{"formula": "BiI2O6Cl", "sg": "P-3", "xc": "vdW-DF3-opt2", "density [g/cm³]": 5.18, "decomposition energy (negative if stable) [meV/atom]": 107}
{"formula": "BiRhLi", "sg": "Pnma", "xc": "r2SCAN+rVV10", "density [g/cm³]": 9.08, "decomposition energy (negative if stable) [meV/atom]": 88, "crystal binding energy relative to isolated atoms [eV atom⁻¹]": 3.64, "D(E_F) [per eV per atom]": 0.52}
{"formula": "LaEuN2", "sg": "R-3m", "xc": "r2SCAN", "density [g/cm³]": 7.61, "decomposition energy (negative if stable) [meV/atom]": 32, "crystal binding energy relative to isolated atoms [eV atom⁻¹]": 5.20, "D(E_F) [per eV per atom]": 0.81}
{"formula": "SnLi2PoO6", "sg": "Pnn2", "xc": "r2SCAN", "density [g/cm³]": 6.25, "decomposition energy (negative if stable) [meV/atom]": 39, "crystal binding energy relative to isolated atoms [eV atom⁻¹]": 4.09}
{"formula": "InZnIO6", "sg": "P-31c", "xc": "r2SCAN+rVV10", "density [g/cm³]": 6.47, "decomposition energy (negative if stable) [meV/atom]": 40, "crystal binding energy relative to isolated atoms [eV atom⁻¹]": 3.65}
{"formula": "Pd3Ca", "sg": "Pm-3m", "xc": "r2SCAN", "density [g/cm³]": 8.74, "decomposition energy (negative if stable) [meV/atom]": 49, "crystal binding energy relative to isolated atoms [eV atom⁻¹]": 4.12, "D(E_F) [per eV per atom]": 0.72}
{"formula": "ZnMgSe2", "sg": "P-4m2", "xc": "r2SCAN+rVV10", "density [g/cm³]": 4.41, "crystal binding energy relative to isolated atoms [eV atom⁻¹]": 3.19}
{"formula": "Sn3IrTh", "sg": "I4mm", "xc": "r2SCAN+rVV10", "density [g/cm³]": 10.58, "decomposition energy (negative if stable) [meV/atom]": 173, "crystal binding energy relative to isolated atoms [eV atom⁻¹]": 5.30, "D(E_F) [per eV per atom]": 0.38}
{"formula": "LiSi8BO18", "sg": "P1", "xc": "r2SCAN", "density [g/cm³]": 1.66, "decomposition energy (negative if stable) [meV/atom]": 62, "crystal binding energy relative to isolated atoms [eV atom⁻¹]": 6.33}
{"formula": "Al8Sr3Ba", "sg": "Pmm2", "xc": "r2SCAN", "density [g/cm³]": 3.32, "decomposition energy (negative if stable) [meV/atom]": 9, "crystal binding energy relative to isolated atoms [eV atom⁻¹]": 3.30, "D(E_F) [per eV per atom]": 0.14}
{"formula": "BaLa2Au3Si3", "sg": "P-6m2", "xc": "PBE", "density [g/cm³]": 8.10, "decomposition energy (negative if stable) [meV/atom]": 2, "crystal binding energy relative to isolated atoms [eV atom⁻¹]": 4.47, "D(E_F) [per eV per atom]": 0.29}
{"formula": "SmPd2Au3", "sg": "C2221", "xc": "r2SCAN", "density [g/cm³]": 14.12, "decomposition energy (negative if stable) [meV/atom]": -63, "D(E_F) [per eV per atom]": 0.20}
{"formula": "AlInMgO4", "sg": "Imma", "xc": "r2SCAN+rVV10", "density [g/cm³]": 5.08, "decomposition energy (negative if stable) [meV/atom]": 44, "crystal binding energy relative to isolated atoms [eV atom⁻¹]": 5.52}
{"formula": "Ca3Y2Pd5", "sg": "P4/mmm", "xc": "r2SCAN", "density [g/cm³]": 6.39, "decomposition energy (negative if stable) [meV/atom]": 10, "crystal binding energy relative to isolated atoms [eV atom⁻¹]": 4.27, "D(E_F) [per eV per atom]": 0.44}
{"formula": "GaZrTe", "sg": "I4/mmm", "xc": "r2SCAN+rVV10", "density [g/cm³]": 7.45, "decomposition energy (negative if stable) [meV/atom]": 40, "crystal binding energy relative to isolated atoms [eV atom⁻¹]": 4.66, "D(E_F) [per eV per atom]": 0.31}
{"formula": "Ga2Zr", "sg": "P4/nmm", "xc": "r2SCAN", "density [g/cm³]": 7.19, "crystal binding energy relative to isolated atoms [eV atom⁻¹]": 4.30, "D(E_F) [per eV per atom]": 0.34}
{"formula": "Hf2Ge3Sb", "sg": "P4mm", "xc": "r2SCAN", "density [g/cm³]": 9.82, "decomposition energy (negative if stable) [meV/atom]": 103, "crystal binding energy relative to isolated atoms [eV atom⁻¹]": 4.89, "D(E_F) [per eV per atom]": 0.40}
{"formula": "NbS", "sg": "P4/nmm", "xc": "r2SCAN", "density [g/cm³]": 6.52, "decomposition energy (negative if stable) [meV/atom]": 241, "crystal binding energy relative to isolated atoms [eV atom⁻¹]": 5.60, "D(E_F) [per eV per atom]": 0.64}
{"formula": "La3TiSb5", "sg": "P63/mcm", "xc": "r2SCAN+rVV10", "density [g/cm³]": 7.16, "decomposition energy (negative if stable) [meV/atom]": -18, "crystal binding energy relative to isolated atoms [eV atom⁻¹]": 4.69, "D(E_F) [per eV per atom]": 0.31}
{"formula": "BiBa3BO3", "sg": "P-421m", "xc": "r2SCAN+rVV10", "density [g/cm³]": 5.75, "decomposition energy (negative if stable) [meV/atom]": 44, "crystal binding energy relative to isolated atoms [eV atom⁻¹]": 5.49}
{"formula": "PdRb2H6", "sg": "Fm-3m", "xc": "r2SCAN", "density [g/cm³]": 3.04, "decomposition energy (negative if stable) [meV/atom]": -18, "crystal binding energy relative to isolated atoms [eV atom⁻¹]": 2.46}
{"formula": "Mg2Zn11", "sg": "Pm-3", "xc": "r2SCAN", "density [g/cm³]": 6.46, "decomposition energy (negative if stable) [meV/atom]": -8, "crystal binding energy relative to isolated atoms [eV atom⁻¹]": 1.59, "D(E_F) [per eV per atom]": 0.20}
{"formula": "defect chalcopyrite Ga2CdS4", "xc": "r2SCAN+rVV10", "density [g/cm³]": 4.03, "decomposition energy (negative if stable) [meV/atom]": -30, "crystal binding energy relative to isolated atoms [eV atom⁻¹]": 3.66, "experimental value": "density = 4.03 g/cm³ (defect chalcopyrite)"}
{"formula": "Li2Lu2Cu2P3", "sg": "R-3m", "xc": "r2SCAN", "density [g/cm³]": 6.54, "decomposition energy (negative if stable) [meV/atom]": 80, "crystal binding energy relative to isolated atoms [eV atom⁻¹]": 4.30, "D(E_F) [per eV per atom]": 0.19}